{"formula": "ordered Cs0.5K3.5Br", "sg": "R-3m", "xc": "r2SCAN", "ρ_ph(300 K) along the best-conducting direction (r2SCAN) [μΩ cm]": 6.85, "maximum-to-minimum directional resistivity ratio from the r²SCAN functional": 130.22, "phonon-limited resistivity at 77 K from the Ziman formula (r2SCAN) [μΩ cm]": 2.41, "phonon-limited temperature coefficient of resistivity α (r2SCAN, 300 K) [% per K]": 0.338, "r2SCAN Drude scattering time τ at room temperature [fs]": 55.1, "plasma energy ħω_p (r2SCAN) [eV]": 2.94}
{"formula": "Zr5ReOs4", "sg": "C2/m", "xc": "r2SCAN", "ρ_ph(300 K) along the best-conducting direction (r2SCAN) [μΩ cm]": 2.96}
{"formula": "NbMoCN", "sg": "Pmm2", "xc": "r2SCAN", "ρ_ph(300 K) along the best-conducting direction (r2SCAN) [μΩ cm]": 16.50, "maximum-to-minimum directional resistivity ratio from the r²SCAN functional": 1.38, "phonon-limited resistivity at 77 K from the Ziman formula (r2SCAN) [μΩ cm]": 1.06, "phonon-limited temperature coefficient of resistivity α (r2SCAN, 300 K) [% per K]": 0.512, "r2SCAN Drude scattering time τ at room temperature [fs]": 51.2, "plasma energy ħω_p (r2SCAN) [eV]": 2.27}
{"formula": "ScTiNbB6", "sg": "R3m", "xc": "r2SCAN", "ρ_ph(300 K) along the best-conducting direction (r2SCAN) [μΩ cm]": 7.97, "maximum-to-minimum directional resistivity ratio from the r²SCAN functional": 1.04, "phonon-limited resistivity at 77 K from the Ziman formula (r2SCAN) [μΩ cm]": 0.32, "phonon-limited temperature coefficient of resistivity α (r2SCAN, 300 K) [% per K]": 0.519, "r2SCAN Drude scattering time τ at room temperature [fs]": 52.1, "plasma energy ħω_p (r2SCAN) [eV]": 3.41}
{"formula": "ScZr2C3", "sg": "P-3m1", "xc": "r2SCAN", "ρ_ph(300 K) along the best-conducting direction (r2SCAN) [μΩ cm]": 9.23, "maximum-to-minimum directional resistivity ratio from the r²SCAN functional": 1.41, "phonon-limited resistivity at 77 K from the Ziman formula (r2SCAN) [μΩ cm]": 0.42, "phonon-limited (1/ρ)(dρ/dT) at room temperature [% per K]": 0.507, "r2SCAN Drude scattering time τ at room temperature [fs]": 19.7, "plasma energy ħω_p (r2SCAN) [eV]": 4.93}
{"formula": "Y3InS2", "sg": "P63/mmc", "xc": "r2SCAN", "ρ_ph(300 K) along the best-conducting direction (r2SCAN) [μΩ cm]": 98.56, "maximum-to-minimum directional resistivity ratio from the r²SCAN functional": 1.18, "phonon-limited resistivity at 77 K from the Ziman formula (r2SCAN) [μΩ cm]": 23.26, "phonon-limited temperature coefficient of resistivity α (r2SCAN, 300 K) [% per K]": 0.347, "r2SCAN Drude scattering time τ at room temperature [fs]": 5.5, "plasma energy ħω_p (r2SCAN) [eV]": 2.84}
{"formula": "ScMg3B8", "sg": "Fmmm", "xc": "r2SCAN", "ρ_ph(300 K) along the best-conducting direction (r2SCAN) [μΩ cm]": 20.91}
{"formula": "Ni3Be2Si2", "sg": "R-3m", "xc": "r2SCAN", "ρ_ph(300 K) along the best-conducting direction (r2SCAN) [μΩ cm]": 6.93, "maximum-to-minimum directional resistivity ratio from the r²SCAN functional": 1.08, "phonon-limited resistivity at 77 K from the Ziman formula (r2SCAN) [μΩ cm]": 0.59, "phonon-limited (1/ρ)(dρ/dT) at room temperature [% per K]": 0.430, "r2SCAN Drude scattering time τ at room temperature [fs]": 21.5, "plasma energy ħω_p (r2SCAN) [eV]": 5.59}
{"formula": "SrCaMgPd2", "sg": "Pnma", "xc": "r2SCAN", "ρ_ph(300 K) along the best-conducting direction (r2SCAN) [μΩ cm]": 20.04, "maximum-to-minimum directional resistivity ratio from the r²SCAN functional": 1.44, "phonon-limited resistivity at 77 K from the Ziman formula (r2SCAN) [μΩ cm]": 4.55, "phonon-limited temperature coefficient of resistivity α (r2SCAN, 300 K) [% per K]": 0.349, "r2SCAN Drude scattering time τ at room temperature [fs]": 14.2, "plasma energy ħω_p (r2SCAN) [eV]": 3.86}
{"formula": "ScPtAl", "sg": "Pnma", "xc": "r2SCAN", "ρ_ph(300 K) along the best-conducting direction (r2SCAN) [μΩ cm]": 24.87, "maximum-to-minimum directional resistivity ratio from the r²SCAN functional": 2.23, "phonon-limited resistivity at 77 K from the Ziman formula (r2SCAN) [μΩ cm]": 5.07, "phonon-limited (1/ρ)(dρ/dT) at room temperature [% per K]": 0.365, "r2SCAN Drude scattering time τ at room temperature [fs]": 11.6, "plasma energy ħω_p (r2SCAN) [eV]": 3.71}
{"formula": "ordered Hf0.5Ti0.5C", "sg": "R-3m", "xc": "r2SCAN", "ρ_ph(300 K) along the best-conducting direction (r2SCAN) [μΩ cm]": 13.00, "maximum-to-minimum directional resistivity ratio from the r²SCAN functional": 1.10, "phonon-limited resistivity at 77 K from the Ziman formula (r2SCAN) [μΩ cm]": 0.78, "phonon-limited (1/ρ)(dρ/dT) at room temperature [% per K]": 0.518, "r2SCAN Drude scattering time τ at room temperature [fs]": 25.0, "plasma energy ħω_p (r2SCAN) [eV]": 3.76}
{"formula": "MgNi4As2", "sg": "P42/mnm", "xc": "r2SCAN", "ρ_ph(300 K) along the best-conducting direction (r2SCAN) [μΩ cm]": 22.51}
{"formula": "LiCuSi", "sg": "P63/mmc", "xc": "r2SCAN", "ρ_ph(300 K) along the best-conducting direction (r2SCAN) [μΩ cm]": 15.58, "maximum-to-minimum directional resistivity ratio from the r²SCAN functional": 1.11, "phonon-limited resistivity at 77 K from the Ziman formula (r2SCAN) [μΩ cm]": 3.15, "phonon-limited temperature coefficient of resistivity α (r2SCAN, 300 K) [% per K]": 0.357, "r2SCAN Drude scattering time τ at room temperature [fs]": 6.3, "plasma energy ħω_p (r2SCAN) [eV]": 6.83}
{"formula": "Li4B3C5", "sg": "P63/mmc", "xc": "r2SCAN", "ρ_ph(300 K) along the best-conducting direction (r2SCAN) [μΩ cm]": 7.69}
{"formula": "DyCu2Ge2", "sg": "I4/mmm", "xc": "r2SCAN", "ρ_ph(300 K) along the best-conducting direction (r2SCAN) [μΩ cm]": 13.28, "maximum-to-minimum directional resistivity ratio from the r²SCAN functional": 1.10, "phonon-limited resistivity at 77 K from the Ziman formula (r2SCAN) [μΩ cm]": 2.45, "phonon-limited temperature coefficient of resistivity α (r2SCAN, 300 K) [% per K]": 0.355, "r2SCAN Drude scattering time τ at room temperature [fs]": 15.3, "plasma energy ħω_p (r2SCAN) [eV]": 4.84}
{"formula": "ReOs3B4", "sg": "P-6m2", "xc": "r2SCAN", "ρ_ph(300 K) along the best-conducting direction (r2SCAN) [μΩ cm]": 8.46, "maximum-to-minimum directional resistivity ratio from the r²SCAN functional": 1.95, "electron-phonon resistivity at 77 K in the Ziman approximation [μΩ cm]": 0.99, "phonon-limited temperature coefficient of resistivity α (r2SCAN, 300 K) [% per K]": 0.425, "r2SCAN Drude scattering time τ at room temperature [fs]": 17.1, "plasma energy ħω_p (r2SCAN) [eV]": 5.32}